Task: estimate the optB88-vdW//rev-vdW-DF2 result for the elementary step cyclo[CH2CH2CHCHCH]* → c-C5H6* + H* on the aluminum-terminated NiAl(100) surface (remark: the same calculation in rev-vdW-DF2 missed its lab check; the barrier may be too low, as DFT didn't follow the whole path).
Answer: forward activation barrier from the adsorbed reactant 0.84 eV

Q: What does rev-vdW-DF2 give for the reaction Ir(CH2CHCHCH2)(Cp)* → Ir(CH2CHCCH2)(Cp)* + H* on Ir(211) (remark: this method missed its lab check; the barrier may be too low, as DFT didn't follow the whole path; DFT didn't follow the whole path)?
A: The forward activation barrier from the adsorbed reactant is 0.28 eV.

Q: What does RPBE//rev-vdW-DF2 give for *Co(CO)3(NO) → *Co(CO)2(NO) + *CO on CoSi(100) (Co/Si-terminated, Si precoverage 13.7 nm⁻²) (simulation cell of 1.17 nm² in the surface plane) (remark: an adsorbed state may be short-lived)?
A: The forward activation barrier from the adsorbed reactant is 0.46 eV.

Q: What does r²SCAN+rVV10//rev-vdW-DF2 give for the reaction Ru(EtCp)2* → Ru(cyclo[C(CH2CH3)CCHCHCH])(EtCp)* + H* on Ru(10-15) (remark: the same calculation in rev-vdW-DF2 missed its lab check; an adsorbate's ring lies on the surface, and has nearly left its metal; the barrier may be too low, as DFT didn't follow the whole path)?
A: The forward activation barrier from the adsorbed reactant is 0.62 eV.

Task: estimate the r²SCAN+rVV10//rev-vdW-DF2 result for the reaction Si2H6* → SiH3SiH2* + H* on Si-terminated tetragonal MoSi2(112) precovered with 16.9 F per nm² (1.24 nm² cell) (remark: the same calculation in rev-vdW-DF2 missed its lab check on clean surfaces' barriers; the surface itself rearranges; the layer has a lower arrangement that the search missed; the layer rearranges into a higher form than its reference, and a lower one may exist; may include a further rebuilding of the surface).
Answer: forward activation barrier from the adsorbed reactant 1.12 eV

Task: estimate the rev-vdW-DF2 result for the surface reaction Mo(C6H6)(CO)3* → Mo(cyclo[CCHCHCHCHCH])(CO)3* + H* on Mo(110) precovered to 9.1 × 10¹⁴ CO per cm² (simulation cell of 1.75 nm² in the surface plane) (remark: this method missed its lab check on clean surfaces' barriers; the barrier may be too high, as the path starts above the reactants' lowest state).
Answer: forward activation barrier from the adsorbed reactant 2.85 eV

Task: estimate the RPBE//rev-vdW-DF2 result for CHCHCCO* → CHCHC* + CO* on Rh(100).
Answer: forward activation barrier from the adsorbed reactant 0.54 eV

Task: estimate the optB88-vdW//rev-vdW-DF2 result for the bond-breaking step that turns adsorbed Ti(CH3)Cl3 into adsorbed Ti(CH2)Cl3 plus hydrogen adatom on Si/Ti-terminated Ti5Si3(0001) (remark: the same calculation in rev-vdW-DF2 missed its lab check; the program warned about an electronic state; it probably has a faster way to split).
Answer: forward activation barrier from the adsorbed reactant 0.49 eV and energy of the activated complex relative to the reactant in the gas phase -2.34 eV

Q: What does RPBE//rev-vdW-DF2 give for SiI3N(C(CH3)(NCH(CH3)2))(CH(CH3)2)* → iPr-amd* + SiI3* on the Co/Si-terminated CoSi2(110) surface (iPr-amd: N,N'-diisopropylacetamidinate) (remark: a lower, chelated state may have been missed; the reactant is unbound in this method, so this means little)?
A: The forward activation barrier from the adsorbed reactant is 1.44 eV.

Task: estimate the optB88-vdW//rev-vdW-DF2 result for the transfer of one hydrogen atom from SiH3Cl* to the surface, leaving SiH2Cl*, on NiSi(111) (Ni/Si-terminated, 2.6 preadsorbed PF3/nm²) (simulation cell of 1.16 nm² in the surface plane) (remark: the same calculation in rev-vdW-DF2 missed its lab check on clean surfaces' barriers; an adsorbed state may be short-lived).
Answer: forward activation barrier from the adsorbed reactant 0.56 eV

Q: What does rev-vdW-DF2 give for the reaction Cu(dmap)2* → Cu(dmap)* + dmap* on Al/Cu-terminated θ-CuAl2(101) (dmap: 1-dimethylamino-2-propoxide) (remark: this method missed its lab check; a bond is so stretched that an adsorbate may be little more than its pieces; it probably has a faster way to split)?
A: The forward activation barrier from the adsorbed reactant is 0.22 eV.

Task: estimate the RPBE//rev-vdW-DF2 result for the reaction SiOCH3* → CH3O* + Si* on Si-terminated ZrSi2(021) (axes c < a < b).
Answer: forward activation barrier from the adsorbed reactant 1.40 eV

Q: What does r²SCAN+rVV10//rev-vdW-DF2 give for the dissociation of adsorbed TiCl4 into adsorbed TiCl3 and Cl on the Si-terminated C54-TiSi2(111) surface precovered with 3.7 N(CH3)2/nm² (simulation cell of 1.36 nm² in the surface plane) (remark: the same calculation in rev-vdW-DF2 missed its lab check on clean surfaces' barriers; the surface itself rearranges; the layer rearranges into a higher form than its reference, and a lower one may exist)?
A: The forward activation barrier from the adsorbed reactant is 1.17 eV and the energy of the activated complex relative to the reactant in the gas phase is 0.41 eV.

Task: estimate the optB88-vdW//rev-vdW-DF2 result for COH(ads) → CO(ads) + H(ads) on Al/Cu-terminated η2-CuAl(001) in the b < c < a axis setting (remark: the same calculation in rev-vdW-DF2 missed its lab check).
Answer: forward activation barrier from the adsorbed reactant 0.74 eV

Q: What does optB88-vdW//rev-vdW-DF2 give for breakdown of Hf(HF)NF2 already adsorbed on Hf/N-terminated HfN(100) into HfNF2* and HF* (remark: the same calculation in rev-vdW-DF2 missed its lab check; a reactant or product has no intact minimum)?
A: The forward activation barrier from the adsorbed reactant is 0.54 eV.

Q: What does rev-vdW-DF2 give for the elementary reaction AlCpCl2* → AlCpCl* + Cl* at the Al/Co-terminated (110) face of CoAl (remark: this method missed its lab check; an adsorbate's ring lies on the surface, and has nearly left its metal)?
A: The forward activation barrier from the adsorbed reactant is 0.07 eV.

Task: estimate the r²SCAN+rVV10//rev-vdW-DF2 result for the reaction Al(N(CH3)2)(Me-amd)* → Al(Me-amd)* + N(CH3)2* on Al/Ru-terminated RuAl(110) (Me-amd: N,N'-dimethylacetamidinate) (remark: the same calculation in rev-vdW-DF2 missed its lab check; the slab's lower magnetic state isn't used).
Answer: forward activation barrier from the adsorbed reactant 0.76 eV

Q: What does RPBE//rev-vdW-DF2 give for cleavage of hydrogen from surface-bound Ni(CH2CHCH2)2, with Ni(CH2CHCH2)(CH2CHCH) and H both staying adsorbed, on Ni2Al3(10-11) terminated by aluminum?
A: The forward activation barrier from the adsorbed reactant is 0.93 eV and the energy of the activated complex relative to the reactant in the gas phase is -1.21 eV.

Task: estimate the optB88-vdW//rev-vdW-DF2 result for the reaction AlCl3* → AlCl2* + Cl* on Al/Sc-terminated Al3Sc(111) precovered with 2.5 (MeCp) per nm² (simulation cell of 2.03 nm² in the surface plane) (remark: the same calculation in rev-vdW-DF2 missed its lab check on clean surfaces' barriers; the surface itself rearranges; the layer rearranges into a higher form than its reference, and a lower one may exist; an adsorbed state may be short-lived; it may split as it lands; the saddle has no imaginary mode on a rigid slab; may include a further rebuilding of the surface).
Answer: forward activation barrier from the adsorbed reactant 0.02 eV

Q: What does RPBE//rev-vdW-DF2 give for the reaction MoOBr3* → MoBr3* + O* on Si-terminated Mo5Si3(110)?
A: The forward activation barrier from the adsorbed reactant is 0.29 eV.

Task: estimate the RPBE//rev-vdW-DF2 result for the reaction H2* → 2 H* on Al-terminated Al3Ta(110) precovered with 8.6 CH3 per nm² (1.4 nm² cell) (remark: the layer has a lower arrangement that the search missed; the saddle is mainly another motion than the bond's breaking).
Answer: forward activation barrier from the adsorbed reactant 0.87 eV and energy of the activated complex relative to the reactant in the gas phase 0.88 eV